{"compound": "TaP", "space_group": "P63/mmc", "method": "GGA-PBE", "remark": "doubtful", "mean Fermi speed [10⁵ m/s]": 3.740}